[HSE] LiGaI2 (space group I41/amd): calculated band gap Eg = 2.33 eV
[r²SCAN] Ni2Th3N5 (space group Immm): ΔEf = -1.31 eV atom⁻¹
[GGA-PBE] Ba2Pt (space group R-3m): volume = 45.8 A^3/atom
[r²SCAN] Pt5AlP(001) (space group P4/mmm): electron work function = 5.55 eV
[r²SCAN] YNi4Sn2 (space group P4_2/mnm), H interstitial (H_i): binding energy (BE) of one additional H atom = 0.28 eV, lattice volume expansion due to a single hydrogen interstitial = 3.1 Å^3, net cell magnetic moment change ΔM for one added H atom = -1.62 Bohr magnetons
[r²SCAN] Ac2PtGe (space group Amm2): ρ = 10.24 g/cc, formation energy ΔEcp relative to the most competing phases = 58 meV per atom, cohesion energy = 5.17 eV atom⁻¹, N(EF) = 0.39 per eV per atom
[GGA-PBE] La2Ru (space group I4/mcm), (310) surface: surface formation energy = 0.57 J m⁻²
[r²SCAN] TlTmS2 (space group R-3m), species: O2: negative of the reaction energy for O2 uptake = 5.49 eV per molecule, O2 uptake by weight in the first reaction step = 2.9 %
[r²SCAN+rVV10] LuInS2(0001) (space group R-3m), alt. termination (remark: may be polar): surface formation energy = 0.72 J m⁻²
[GGA-PBEsol] MgIrSi (space group Pnma): net magnetization = 0.00 Bohr magnetons per atom
[NEVPT2] KInO2 (space group R-3m): E(⁴T_2) of Cr³⁺ = 1.88 eV, ⁴A2→⁴T1(F) transition energy of Cr³⁺ = 2.86 eV
[GGA-PBE] BaScGe (space group I4/mmm): ΔEf = -0.57 eV atom⁻¹
[VASP (PBE, initial state)] surface of H2N–Si–CH2–Si(O)–H dimers strained by +1.5%: O 1s core-level shift = -0.31 eV, N 1s core-level shift = -0.49 eV, 2p core-level shift (CLS) of the left silicon atom = 0.02 eV, 2p core-level shift (CLS) of the right-hand silicon atom = 0.11 eV
[r²SCAN+rVV10] Th2BiSb3 (space group P-4m2): ΔEf = -0.89 eV atom⁻¹
[r²SCAN+rVV10] tetragonal SrTiO3 (space group I4/mcm): ΔEf = -3.53 eV atom⁻¹ [measured: SrTiO3 (Pm-3m): formation enthalpy = -400.9 kcal/mol (298 K)]
[DD-r²SCANH with spin-orbit coupling] LaYAl2O6 (space group P2_1/m): calculated band gap Eg = 7.16 eV
[r²SCAN] Li2PbZn3Cl12 (space group P-31m): ρ = 3.36 g/cc, formation energy ΔEcp relative to the most competing phases = 33 meV per atom, cohesion energy = 2.79 eV atom⁻¹
[r²SCAN] Sr2H3I (space group P-3m1): ρ = 4.25 g/cc, formation energy ΔEcp relative to the most competing phases = 2 meV per atom, cohesion energy = 2.99 eV atom⁻¹
[r²SCAN+rVV10] MgZn2(CO3)3 (space group C2/c): STH binding energy = 0.48 eV, separation between the STH level and the top of the valence band = 1.53 eV
[HSE06, with the vacuum from r²SCAN+rVV10] TlAl2AsS2(100) (space group P-4m2): HSE06-calculated ionization energy (IE) = 5.50 eV, EA (HSE06) = 3.66 eV
[HSE06, with the vacuum from r²SCAN+rVV10] LaAu3O6 (space group C2/m), (001) surface: HSE06-calculated ionization energy (IE) = 6.63 eV, EA (HSE06) = 4.10 eV
[vdW-DF3-opt2] La2SnI2 (space group R-3m): ρ = 5.50 g/cc
[r²SCAN] DyBeSi(0001) (space group P6_3/mmc): surface formation energy = 1.93 J m⁻²
[r²SCAN] SrGeN2 (space group I-42d): volume = 14.3 A^3/atom